Computed values

Within r2SCAN molecular dynamics, the recoil ejection of F from the surface of initially bare Mo(100), then modified (added F: 5.1 per nm²) (kick along the outward normal to the F atom, which has 2 F-Mo bonds to the surface and is outermost, 0.79 nm² cell at 0 K, one trajectory after a recoil of 6.045 eV) (remark: the fragment may still share charge with the slab where its flight was stopped) is found to have an outward normal displacement of F at t = 7.06 fs of 0.54 Å, an outward normal displacement of F at t = 15.05 fs of 1.07 Å, an outward normal displacement of F at t = 22.84 fs of 1.51 Å, an outward normal displacement of F at t = 33.9 fs of 2.04 Å and an outward normal displacement of F at t = 46.8 fs of 2.58 Å.

the surface reaction Si₂Cl₆(ads) → 2 SiCl₃(ads) on Si-terminated tetragonal MoSi₂(112) with 12.1 F per nm² coadsorbed (1.24 nm² cell) was studied in RPBE//rev-vdW-DF2 (remark: the surface itself rearranges; may include a further rebuilding of the surface; only an estimate, as no saddle converged), where its saddle-point energy with respect to the gaseous reactant equals 2.92 eV.

Within HSE06-D3(BJ)//r2SCAN+rVV10, the reaction Co* + 2 Cl* + 2 H2O(g) → Co vacancy + Co(OH)2(g) + 2 HCl(g) at a top Co atom (originally bonded to 5 Cl) on CoCl₂ (10-14) surface (1.49 nm² cell) (remark: r2SCAN+rVV10 missed its lab check on which materials etch) is found to have a ΔE_rxn per atom removed (overall reaction) of 4.83 eV.

Within B2GP-PLYP-D3(BJ)//ωB97X-D3(BJ), the gas-phase dissociative electron attachment e⁻ + ScCl2(NEt2) → ScCl(NEt2)⁻ (rearranged) + Cl (remark: not checked against measurements) is found to have a 0 K thermochemical limit for the reaction of 4.55 eV.

Within r2SCAN+rVV10, the reaction Si-O + CH3OH → Si-OCH3 + H-O of one molecule with one Si-O bond in amorphous Si-O-C network in which 9% of the atoms are C and none are H (model stoichiometry Si₄₂C₁₀O₆₄) (at one 1.67 Å bond picked for a low transition state, with the attacked Si bonded to 4 O, and the leaving O to 2 Si at an angle of 133° to the bond, in the product) (remark: the glass is a bond-switching model) is found to have a Si–O distance for the scissile bond (attacked to departing atom) of 3.21 Å, a distance of the molecule's oxygen atom from the attacked silicon atom of 1.62 Å, a distance d(O–H) between the molecule's O and the H being transferred of 1.71 Å and a distance between the leaving-group oxygen and the transferring hydrogen of 0.98 Å.

an O vacancy in the near-interface region of SiO₂ on strained Si₀.₇₅Ge₀.₂₅(110) (matched to Si) (0.1 Å into the Si0.75Ge0.25 from interface 1, total charge +1, reaction: Si-H-Si → Si-Si + H on a nearby anion) was studied in HISS (remark: one path at one site in one model; not checked against measurements), where its activation energy of the forward reaction equals 2.12 eV.

A gain peak (mostly the Si-H stretch of SiH bonded to three Si) in the infrared difference spectrum (after less before, reacting groups only, field normal to the surface, 20 cm-1 line width) of the step SiHCl3(g) → SiHCl2* + Cl* (at two bonded surface atoms (bare Ge and bare Ge)) on otherwise hydrogen-terminated Si(110) surface (1.3 nm² cell) was studied in r2SCAN+rVV10 (remark: not checked against measurements; the product may have lower forms), where its infrared intensity per cell of a single line as high as the gain peak equals 11 km/mol.

the third transition state for neutral hydrolysis of the Si-O bond of Si(OH)F₂-OSiH₃, a cluster model of SiO₂, in pure water (1 further explicit water, in pure water, associative path; at this point: H transfer) was studied in B3LYP-D4/C-PCM, where its length of the Si–O bond to the leaving group equals 1.743 Å and its imaginary frequency magnitude equals 353 cm⁻¹.